First-principles data

With optB88-vdW//r2SCAN+rVV10, we obtain for the reaction O-H* + GaMe3 → O-GaMe2* + CH4 (GaMe3 = trimethylgallium) at a full inhibitor layer of butanethiol (bound by BuSH + OH* → C4H9S* + H2O; 3.3 per nm²), less one molecule per cell, on amorphous HfO2 with 6.7 OH per nm² (1.19 nm² cell) (remark: not checked against measurements; one patch of a glass that a learned potential made) a transition-state energy (relative to the separated reactants) of -0.12 eV, an activation barrier (from the adsorbed state) of 0.89 eV, a shift of the transition-state energy by the inhibitor (inhibited less uninhibited surface, each at its best site) of 0.39 eV, a reaction energy (from the separated reactants to the adsorbed products) of -1.22 eV and a reaction energy (from the separated reactants to the separated products) of -1.02 eV.

With rev-vdW-DF2//r2SCAN+rVV10, we obtain for the reaction MoF6 → MoF5* + F* at a full inhibitor layer of (dimethylamino)trimethylsilane (bound by SiMe3(NMe2) → SiC5H14N* + ½ H2; 2.0 per nm²) on bare tungsten(110) (slab cell with a surface area of 1.48 nm²) (remark: not checked against measurements; an unconfirmed saddle; the inhibitors move aside, over an unknown barrier) a transition-state energy (relative to the separated reactants) of -2.91 eV and a shift of the transition-state energy by the inhibitor (inhibited less uninhibited surface, each at its best site) of -0.30 eV.

Calculations on H2 adsorbed on a full inhibitor layer of butyltrihydroxysilane (bound by Si(nBu)(OH)3 → SiC4H11O3* + ½ H2; 5.1 per nm²) on bare Ru(0001) (1.57 nm² cell, gas at 10 Pa) with transition-state theory on r2SCAN+rVV10 (remark: this method missed its lab check on layers' densities and losses) yield a log10 of the equilibrium fractional coverage by the intact molecule, ignoring reactions (250 °C) of -8.2.

With r2SCAN+rVV10, we obtain for the reaction Ru(tmm)(CO)3 → Ru(tmm)(CO)2* + CO (Ru(tmm)(CO)3 = tricarbonyl(trimethylenemethane)ruthenium) at a full inhibitor layer of butylphosphonic acid (bound by BuPO3H2 + OH* → PC4H10O3* + H2O; 3.4 per nm²), less one molecule per cell, on amorphous MoO3 with 4.1 OH per nm² (a model of molybdenum's native oxide) (1.46 nm² cell) (remark: not checked against measurements; one patch of a glass that a learned potential made; the reference layer relaxed to a lower form) a reaction energy (from the separated reactants to the adsorbed products) of 1.40 eV.

With r2SCAN+rVV10, we obtain for the reaction Cu(hfac)2 → Cu(hfac)* + hfac* (Cu(hfac)2 = bis(hexafluoroacetylacetonato)copper) at a full inhibitor layer of butanethiol (bound by BuSH → C4H9S* + ½ H2; 6.1 per nm²) on bare copper(111) (slab cell with a surface area of 1.48 nm²) (remark: not checked against measurements; a surface atom is drawn up, over an unknown barrier) a reaction energy (from the separated reactants to the adsorbed products) of 1.11 eV.

Calculations on the reaction Ru(tmm)(CO)3 → Ru(tmm)(CO)2* + CO* (Ru(tmm)(CO)3 = tricarbonyl(trimethylenemethane)ruthenium) at a full inhibitor layer of pinacolborane (bound by HBpin → HBpin*; 2.2 per nm²), less one molecule per cell, on bare TiN(100) (1.78 nm² cell) with rev-vdW-DF2//r2SCAN+rVV10 (remark: not checked against measurements; its electronic state is in doubt; the inhibitors move aside, over an unknown barrier) yield a reaction energy (from the separated reactants to the adsorbed products) of -1.21 eV.

Calculations on the reaction C5H15N2Si* → CH3* + C4H12N2Si* at a full inhibitor layer of tris(dimethylamino)(methyl)silane (bound by SiMe(NMe2)3 → SiC5H15N2* + C2H6N*; 1.3 per nm²) on bare molybdenum(110) (slab cell with a surface area of 1.54 nm²) with r2SCAN+rVV10 yield a Si-C distance at the transition state (a bond that the reaction breaks) of 2.34 Å, a lower bound on the transition state's imaginary frequency of 130 cm-1 and a zero-point correction to the activation barrier of -0.09 eV.

With transition-state theory on optB88-vdW//r2SCAN+rVV10, we obtain for HfCl4 adsorbed on a full inhibitor layer of (dimethylamino)dimethyl(3,3,3-trifluoropropyl)silane (bound by SiMe2(C2H4CF3)(NMe2) + H* → SiC5H10F3* + C2H7N; 2.1 per nm²) on amorphous SiO$_{2}$ surface with an OH density of 4.1 nm⁻² (slab cell with a surface area of 1.45 nm²) (remark: not checked against measurements; one patch of a glass that a learned potential made; the slab has a lower form; with estimated vibrations) a Arrhenius activation energy of molecular desorption (250 °C) of 0.73 eV, a log10 of the rate constant of molecular desorption in s⁻¹ (150 °C) of 8.6, a log10 of the rate constant of molecular desorption in s⁻¹ (250 °C) of 10.3 and a log10 of the rate constant of molecular desorption in s⁻¹ (350 °C) of 11.4.

Calculations on MoCl5 adsorbed on a full inhibitor layer of butyltrihydroxysilane (bound by Si(nBu)(OH)3 + NH2* → SiC4H11O3* + NH3; 3.4 per nm²) on NH$_{2}$/NH-terminated amorphous Si$_{3}$N$_{4}$ (4.3 NH$_{2}$/nm², 4.3 NH/nm²) (slab cell with a surface area of 1.16 nm²) with optB88-vdW//r2SCAN+rVV10 (remark: not checked against measurements; its electronic state is in doubt; one patch of a glass that a learned potential made; the slab has a lower form) yield a molecular adsorption energy (negative if bound) of -0.82 eV.

Calculations on the reaction RuH(dmpd)* + H2 → RuH2* + Hdmpd on Si(100)-(2×1), with one H on each dimer atom, carrying the product of Si-H* + Ru(dmpd)2 → Si-Ru(dmpd)* + Hdmpd (with further changes of bonds) (1.18 nm² supercell, gas pressure 10 Pa) with transition-state theory on rev-vdW-DF2//r2SCAN+rVV10 (remark: not checked against measurements; a higher saddle may lie on the way; other bonds change too; the precursor's own reaction is doubtful) yield a log10 of the reverse rate constant in s⁻¹ (250 °C) of 7.1.